Calculated properties

With ωB97M-V//ωB97X-D3(BJ), we obtain for the gas-phase dissociation Ga(OMe)3⁻ → Ga(OMe)2⁻ + OCH3 (remark: not checked against measurements) an E_diss at 0 K of 2.12 eV. With ωB97M-V//ωB97X-D3(BJ), we obtain for the gas-phase dissociation Re(O)Me⁺ → ReO⁺ + CH3 (remark: not checked against measurements; a ground state's spin is unsure) an E_diss at 0 K of 3.51 eV. With ωB97M-V//ωB97X-D3(BJ), we obtain for the gas-phase dissociation SiFBr3⁺ → SiBr3⁺ + F (remark: not checked against measurements) an E_diss at 0 K of 3.38 eV. With ωB97M-V//ωB97X-D3(BJ), we obtain for Ta(SiH3)F4⁻(g) → Ta(SiH3)F3(g) + F⁻(g) (remark: not checked against measurements) an E_diss at 0 K of 4.17 eV. With ωB97M-V//ωB97X-D3(BJ), we obtain for the gas-phase dissociation GeMe2(tBu)⁻ → GeMe(tBu)⁻ + CH3 (remark: not checked against measurements) an E_diss at 0 K of 2.77 eV. With ωB97M-V//ωB97X-D3(BJ), we obtain for the gas-phase dissociation IrH(CO)4⁻ → IrH(CO)3⁻ + CO (remark: not checked against measurements) an E_diss at 0 K of 0.27 eV. Calculations on the gas-phase fragmentation of RuCl2Br2⁺ to Cl⁺ and neutral RuClBr2 with ωB97M-V//ωB97X-D3(BJ) (remark: not checked against measurements) yield an E_diss at 0 K of 5.91 eV. Calculations on the gas-phase dissociation Si(NMe2)2(OH)⁻ → Si(NMe2)2 + OH⁻ with ωB97M-V//ωB97X-D3(BJ) (remark: not checked against measurements) yield an E_diss at 0 K of 2.82 eV. Calculations on the gas-phase dissociation TaCl3(OtBu)⁺ → TaCl2(OtBu)⁺ + Cl with ωB97M-V//ωB97X-D3(BJ) (remark: not checked against measurements) yield an E_diss at 0 K of 4.72 eV. With ωB97M-V//ωB97X-D3(BJ), we obtain for the gas-phase reaction S(O)H⁻ → SH⁻ + O (remark: not checked against measurements) an E_diss at 0 K of 3.19 eV. Calculations on the gas-phase dissociation CrO2H(OiPr)⁺ (rearranged) → CrO2(OiPr)⁺ (rearranged) + H with ωB97M-V//ωB97X-D3(BJ) (remark: not checked against measurements; the double hybrid and the other functionals disagree) yield an E_diss at 0 K of 3.13 eV. With ωB97M-V//ωB97X-D3(BJ), we obtain for the gas-phase dissociation Ta(NtBu)(NMe2)2⁻ → Ta(NMe2)2⁻ + NtBu (remark: not checked against measurements) an E_diss at 0 K of 6.24 eV.